At the r2SCAN level, Ce2IrPdGe4 [Amm2] shows a mean Bader charge (Ce) of 1.56 e, a mean Bader charge (Ir) of -1.27 e, a mean Bader charge (Pd) of -0.88 e and a mean Bader charge (Ge) of -0.24 e.
At the r2SCAN level, Rh2ZrAl [Fm-3m] shows a mean Bader charge (Rh) of -1.59 e, a mean Bader charge (Zr) of 1.71 e and a mean Bader charge (Al) of 1.48 e.
According to r2SCAN, Ba2Ce3O8 [C2/m] has a mean Bader charge (Ba) of 1.61 e, a mean Bader charge (Ce) of 2.31 e and a mean Bader charge (O) of -1.27 e.
According to r2SCAN+U, Co3Mn3Sb2O16 [P1] has a mean Bader charge (Co) of 1.59 e, a mean Bader charge (Mn) of 2.01 e, a mean Bader charge (Sb) of 3.05 e and a mean Bader charge (O) of -1.06 e.
According to r2SCAN, VRhH [P4/mmm] has a mean Bader charge (V) of 1.12 e, a mean Bader charge (Rh) of -0.70 e and a mean Bader charge (H) of -0.43 e.
At the r2SCAN level, ZnInPS [R3m] shows a mean Bader charge (Zn) of 0.89 e, a mean Bader charge (In) of 1.04 e, a mean Bader charge (P) of -0.95 e and a mean Bader charge (S) of -0.98 e.
At the r2SCAN level, Pd2Zn [P2/m] shows a mean Bader charge (Pd) of -0.26 e and a mean Bader charge (Zn) of 0.52 e.
At the r2SCAN level, PdPt3Zn4 [I4/mmm] shows a mean Bader charge (Pd) of -0.34 e, a mean Bader charge (Pt) of -0.72 e and a mean Bader charge (Zn) of 0.63 e.
At the r2SCAN level, Sr4AgF10 [R-3m] shows a mean Bader charge (Ag) of 1.31 e, a mean Bader charge (Sr) of 1.72 e and a mean Bader charge (F) of -0.82 e.
At the r2SCAN level, Sr4PdCu3 [Pmm2] shows a mean Bader charge (Sr) of 1.24 e, a mean Bader charge (Pd) of -1.55 e and a mean Bader charge (Cu) of -1.14 e.
At the r2SCAN+rVV10 level, Tl2Sr3I8 [C2/m] shows a mean Bader charge (Tl) of 0.65 e, a mean Bader charge (Sr) of 1.54 e and a mean Bader charge (I) of -0.74 e.
According to r2SCAN, NiCu5Zn6 [Cmmm] has a mean Bader charge (Ni) of -0.30 e, a mean Bader charge (Cu) of -0.16 e and a mean Bader charge (Zn) of 0.18 e.